Task: estimate the rev-vdW-DF2 result for the band of the torsion of OH bonded to Si (one mode per cell) at the reacting site before the step O-H* + SiH3(NiPr2) → O-SiH3* + HNiPr2 on a-SiO2 (4.1 OH/nm²) (in-plane cell area of 1.5 nm²) (remark: not checked against measurements; one small patch, and a learned potential made the glass; less sure, as it couples to atoms that were held).
Answer: per-cell infrared absorption intensity for light polarized normal to the surface 5.2 km/mol